When a surface Hf atom (bonded to 6 O, and to Cl of the adsorbate; 1.6 Å below the adsorbate-free surface's top heavy atom) beside intact adsorbed HfCp2Cl2 on hydroxylated monoclinic HfO$_{2}$($\bar{1}$11) surface (2.3 terminal OH/nm², 2.3 bridging OH/nm²) (adsorption density 0.76 nm⁻²) is calculated with r²SCAN ΔSCF on r²SCAN+rVV10 geometries (remark: its lab check passed, but had no case like this; its calibration, in a metal, may not carry over; less sure for a transition metal in a compound), the E$_{B}$(Hf 4f7/2) (adsorbate-free surface E$_{vac}$ = 0, calibrated to one experimental line) is 21.47 eV.